Calculated properties

Compound, Symmetry, System, Theory, Cl–N nearest-neighbour bond length for charge +1 [Å], Cl–N nearest-neighbour bond length for charge 0 [Å], Cl–C nearest-neighbour bond length for charge -1 [Å]
Si2CN4, No. 41, Cl interstitial, HSE, 1.76, 2.42, 1.92